Computed values

Calculations on an In atom (with a share of the trapped electrons; neighbours O at 2.13, 2.15, 2.18 and 2.53 Å; nearest metal In at 2.82 Å; 3.31 Å from the defect) at interstitial H (charge -1; as a hydroxyl; nearest metals In at 2.3 Å, Ga at 2.5 Å, In at 2.5 Å, Ga at 2.8 Å and Zn at 3.0 Å) in a-InGaZnO4 cooled at a rate of 3 × 10¹² K/s with r²SCAN (remark: a learned potential made the glass; metals trap two of the electrons, and in HSE06 such forms are almost never as stable as charge +1) yield a gain ΔNs in sphere-integrated s-state occupation, referenced to the same atom in the defect-free system of 0.12.